{"compound": "otherwise hydrogen-terminated Si(110) surface", "system": "reaction Ge2H6(g) → GeH3* + GeH3* (dissociative adsorption) at two bonded surface atoms (bare Si and bare Si), 1.25 nm² cell", "method": "transition-state theory on r²SCAN+rVV10", "remark": "this method missed its lab check on barriers", "log₁₀ of the rate of crossing the barrier from the gas, per free site, in s⁻¹, at p = 1 Torr and T = 400 °C": 2.2, "log₁₀ of the rate of crossing the barrier from the gas, per free site, in s⁻¹, at p = 1 Torr and T = 600 °C": 2.1, "log₁₀ of the rate of crossing the barrier from the gas, per free site, in s⁻¹, at p = 1 Torr and T = 800 °C": 2.1, "log₁₀ of the rate of crossing the barrier from the gas, per free site, in s⁻¹, at p = 1 Torr and T = 1000 °C": 2.2, "common logarithm of the rate constant in s⁻¹ for the adsorbed reactant to cross the barrier at 400 °C": 9.8, "common logarithm of the rate constant in s⁻¹ for the adsorbed reactant to cross the barrier at 600 °C": 10.5}
{"compound": "amorphous SiO2 with 4.1×10¹⁴ OH/cm²", "system": "reaction OH* + CF3COOH → O2CCF3* + H2O (surface group's replacement), 1.45 nm² cell", "method": "transition-state theory on RPBE//r²SCAN+rVV10", "remark": "not checked against measurements; one patch of a glass that a learned potential made", "log₁₀ of the rate of crossing the barrier from the gas, per free site, in s⁻¹, at p = 1 Torr and T = 100 °C": -15.2, "log₁₀ of the rate of crossing the barrier from the gas, per free site, in s⁻¹, at p = 1 Torr and T = 200 °C": -12.2, "log₁₀ of the rate of crossing the barrier from the gas, per free site, in s⁻¹, at p = 1 Torr and T = 300 °C": -10.2, "log₁₀ of the rate of crossing the barrier from the gas, per free site, in s⁻¹, at p = 1 Torr and T = 400 °C": -8.8}